First-principles data

Formula & Symmetry & Method & Result \\
\hline
beta-copper(II) orthovanadate & - & r2SCAN meta-GGA & number of 3d electrons per copper atom in filled states 9.2; occupied Cu 3d band center relative to the valence band maximum -2.22 eV; number of 3d electrons per vanadium atom in filled states 2.9; occupied V 3d band center relative to the valence band maximum -3.95 eV; number of 2p electrons per oxygen atom in filled states 4.9; occupied O 2p band center relative to the valence band maximum -3.43 eV \\
CrTlK$_2$Cl$_8$ & P2/m & r2SCAN+U+rVV10 & m$_h$* (∥ c) 1.7 m_0 \\
RaAuF6 & P-1 & r2SCAN shifted to the HSE06 gap & refractive index in the long-wavelength limit 1.79; electronic dielectric constant 3.19; index of refraction at 589 nm 1.87; birefringence in the long-wavelength limit 0.143; birefringence at 589 nm 0.257; threshold energy for direct absorption of 1 per micrometer 2.66 eV \\
HfIn$_2$TeO$_8$ & Cmmm & r2SCAN shifted to the HSE06 gap & refractive index in the long-wavelength limit 1.97; electronic dielectric constant 3.87; index of refraction at 589 nm 2.01; birefringence in the long-wavelength limit 0.121; birefringence at 589 nm 0.122; V$_d$ 29 \\